DFT results

formula & symmetry & theory & result \\
\hline
iron nickel silicide Fe$_{4}$Ni$_{15}$Si & P4/mmm & DFT-r2SCAN & electrons per atom (filled shells, Fe 3d) 6.6; band centre from the Fermi level (filled shells, Fe 3d) -3.85 eV; electrons per atom (filled shells, Ni 3d) 8.8; band centre from the Fermi level (filled shells, Ni 3d) -2.47 eV; electrons per atom (filled shells, Si 3p) 3.1; band centre from the Fermi level (filled shells, Si 3p) -5.16 eV \\
intermetallic Ca$_{2}$Au$_{3}$Zn$_{6}$ & P-62m & DFT-r2SCAN & electrons per atom (filled shells, Au 5d) 9.8; band centre from the Fermi level (filled shells, Au 5d) -5.00 eV; electrons per atom (filled shells, Zn 3d) 10; band centre from the Fermi level (filled shells, Zn 3d) -7.56 eV \\
potassium thallium mercury bromide K$_{2}$Tl$_{2}$HgBr$_{6}$ & C2/m & r²SCAN+rVV10 & electrons per atom (filled shells, K 3p) 6.0; band centre from the valence band top (filled shells, K 3p) -12.42 eV; electrons per atom (filled shells, Tl 6s) 1.9; band centre from the valence band top (filled shells, Tl 6s) -3.56 eV; electrons per atom (filled shells, Tl 6p) 0.8; electrons per atom (filled shells, Hg 5d) 10 \\
La5Ge2As & I4/mcm & DFT-r2SCAN & electrons per atom (filled shells, Ge 4p) 2.8; band centre from the Fermi level (filled shells, Ge 4p) -1.99 eV; electrons per atom (filled shells, As 4s) 1.5; band centre from the Fermi level (filled shells, As 4s) -10.77 eV; electrons per atom (filled shells, As 4p) 3.8; band centre from the Fermi level (filled shells, As 4p) -2.90 eV \\
lanthanum gold silicide La$_{3}$Au$_{2}$Si$_{3}$ & Cmcm & DFT-r2SCAN & electrons per atom (filled shells, Si 3p) 3.0; band centre from the Fermi level (filled shells, Si 3p) -2.61 eV \\
gold bismuth antimonide AuBiSb$_{2}$ & C2/m & r²SCAN+rVV10 & electrons per atom (filled shells, Au 5d) 9.6; band centre from the Fermi level (filled shells, Au 5d) -4.82 eV; electrons per atom (filled shells, Bi 6s) 1.9; band centre from the Fermi level (filled shells, Bi 6s) -10.94 eV; electrons per atom (filled shells, Bi 6p) 3.2; band centre from the Fermi level (filled shells, Bi 6p) -2.91 eV \\
yttrium vanadium silicide YVSi & P4/nmm & DFT-r2SCAN & electrons per atom (filled shells, Y 4d) 2.2; band centre from the Fermi level (filled shells, Y 4d) -1.80 eV; electrons per atom (filled shells, V 3d) 3.9; band centre from the Fermi level (filled shells, V 3d) -1.33 eV; electrons per atom (filled shells, Si 3p) 3.2; band centre from the Fermi level (filled shells, Si 3p) -2.51 eV \\
RnF$_{4}$ & P2$_{1}$/c & r²SCAN+rVV10 & electrons per atom (filled shells, Rn 6p) 3.2; band centre from the valence band top (filled shells, Rn 6p) -4.28 eV; electrons per atom (filled shells, F 2p) 5.5; band centre from the valence band top (filled shells, F 2p) -3.13 eV \\
molybdenum nickel silicide MoNi$_{2}$Si$_{2}$ & P4/mbm & DFT-r2SCAN & electrons per atom (filled shells, Mo 4d) 5.5; band centre from the Fermi level (filled shells, Mo 4d) -2.83 eV; electrons per atom (filled shells, Ni 3d) 8.9; band centre from the Fermi level (filled shells, Ni 3d) -2.88 eV; electrons per atom (filled shells, Si 3p) 2.9; band centre from the Fermi level (filled shells, Si 3p) -5.26 eV \\
BaLa$_{2}$IrO$_{6}$(O$_{2}$) & P2/m & DFT-r2SCAN & electrons per atom (filled shells, Ba 5p) 5.9; band centre from the valence band top (filled shells, Ba 5p) -11.19 eV; electrons per atom (filled shells, La 5d) 1.1; band centre from the valence band top (filled shells, La 5d) -3.32 eV; electrons per atom (filled shells, La 4f) 0.2; band centre from the valence band top (filled shells, La 4f) -2.24 eV \\
barium indium oxide BaIn$_{2}$O$_{4}$ & Pnma & DFT-r2SCAN & electrons per atom (filled shells, Ba 5p) 5.8; band centre from the valence band top (filled shells, Ba 5p) -10.30 eV; electrons per atom (filled shells, In 5s) 0.6; band centre from the valence band top (filled shells, In 5s) -4.26 eV; electrons per atom (filled shells, In 5p) 0.8; band centre from the valence band top (filled shells, In 5p) -2.42 eV \\
Ag3In2Sn2 & C2/m & DFT-r2SCAN & electrons per atom (filled shells, Sn 5s) 1.6; band centre from the Fermi level (filled shells, Sn 5s) -7.07 eV; electrons per atom (filled shells, Sn 5p) 2.7; band centre from the Fermi level (filled shells, Sn 5p) -3.13 eV \\